Calculated properties

| Formula | Symmetry | System | Method | Remark | Result |
|---|---|---|---|---|---|
| Ba₂.₃Sr₀.₇V₂O₈ | R3̄m, rhombohedral | randomly substituted solid solution | r²SCAN | - | mean nearest neighbour distances (Sr–O) 2.77 Å; mean nearest neighbour distances (Ba–O) 2.84 Å |
| tetragonal Fe₂Pd₃Au | P4/mmm, tetragonal | (100) face, half a layer of Pd termination above Fe₂Au | r²SCAN | - | surface energy 1.67 J/m2 |
| alpha-manganese monoselenide | - | (311) face, half a layer of Se termination above Mn | r²SCAN | - | moment within spheres of topmost atoms (Mn) 4.25 μB |
| orthorhombic cesium fluoborate | Pnma, orthorhombic | Sr_Cs, defect formation energy minimized over growth conditions | r²SCAN with HSE06 band edges | further charges may be stable | formation energy with Fermi level in mid gap -0.68 eV |
| indium monophosphide | - | V_In | HSE06 | v_In can rearrange into a lower defect; another spin is within 0.1 eV | net spin moment (charge -1) 2 μB |
| Sc2BiSb | P63/mmc | (0001) surface, ending in half a plane of Bi over Sc | r²SCAN+rVV10 | - | outer atoms move out from slab middle (Bi) 0.07 Å |
| As₂Te₂.₂₂₂Se₀.₇₇₈ | C2/m, monoclinic | randomly substituted solid solution | HSE06 | - | gaps to the conduction edge at other points (near k = (0.03, 0, 0.31)) 0.83 eV; gaps to the conduction edge at other points (near k = (0.62, 0, −0.49)) 0.83 eV; gaps to the conduction edge at other points (near k = (0.26, 0, −0.47)) 0.90 eV; gaps to the conduction edge at other points (zone-boundary point k = (1, 0, 0)) 0.94 eV |
| alpha-manganese monoarsenide | P6₃/mmc, hexagonal | (0001) face, half a layer of Mn termination above As | r²SCAN | - | outer atoms move out from slab middle (Mn) -0.22 Å |